{"compound": "In3BiS6", "space_group": "P21/m, No. 11", "method": "PET-OMat-S+D3(BJ) (machine-learned potential)", "bulk modulus K [GPa]": 40}
{"compound": "Pb6S2Te3Se", "space_group": "C2", "method": "DFT-PBEsol", "remark": "doubtful: the gap is so narrow that the bands may be inverted", "hole conductivity effective mass (directional harmonic mean) [m₀]": 0.101}
{"compound": "ScPtGaAl", "space_group": "Cmc21", "system": "(110) surface, 11.5 Å film", "method": "HISS", "remark": "doubtful: it includes the strain energy of another functional's geometry", "specific surface energy [J m-2]": 2.02}
{"compound": "Y6Ru5Ag", "space_group": "Immm", "method": "WC", "density of states within about 0.4 eV of the Fermi energy [states/eV per atom]": 0.686}